Simulation summary

| compound | space group | functional | magnetization allowing for noncollinear spins [T] | EFM − E_min (minimum over collinear and non-collinear orders) [meV per magnetic atom] |
|---|---|---|---|---|
| D019 Mn3Ga | P63/mmc | r2SCAN | 0.00 | 171 |